Cd4CuO5 [I4/m] was studied in r2SCAN, where its density ρ equals 7.894 g/cm3, its average nearest-neighbour interatomic distance equals 2.168 Å, its cell parameter a equals 7.221 Å, its lattice constant c equals 4.787 Å and its ⟨d_NN⟩ (Cu site, 5-fold coordination) equals 2.149 Å.

Within MACE-MPA-0 (machine-learned potential), SiGe4 [R-3m] is found to have a volume per atom of 22.7 Å3/atom.